Calculated properties

Within r2SCAN+rVV10, SiH2(NEt2)2 adsorbed on hydroxylated bixbyite Y2O3(111), with 3.1 bridging OH per nm² (non-dissociative adsorption, θ = 0.52 nm⁻²) (remark: not checked against measurements) is found to have an adsorption energy (negative if bound) of -2.08 eV.
Within RPBE//rev-vdW-DF2, CH₃CH₂CHCH₂* dissociation to CH₃CHCHCH₂* + H* at the (0001) surface of ruthenium (remark: not checked against measurements) is found to have a reaction energy (each species adsorbed separately) of -0.23 eV.